Calculated properties

Within r2SCAN+rVV10 with HSE06 band edges, face-centered cubic Pt(111)/hexagonal GaS(0001) (remark: this method failed a lab check: a barrier's change between two metals on one substrate) is found to have an n-type SBH of 0.802 eV and a p-type SBH of 1.48 eV.